compound & system & functional & remark & d$_{min}$(Ir–Ir) [angstrom] & length of the longest iridium–iridium bond [angstrom] & bond length between surface Ir and adsorbate C [angstrom] & bond length between surface Ir and adsorbate B [angstrom] \\
\hline
clean Ir(111) & surface Ir atom (bonded to 9 Ir, and to C and B of the adsorbate; 0.2 Å above the adsorbate-free surface's top heavy atom) beside reacted BMe3 (split into C2H6B (on Ir) and CH3 (on Ir)), coverage 0.98 per nm² & r2SCAN+rVV10 & other products may be lower & 2.69 & 2.84 & 2.12 & 2.28 \\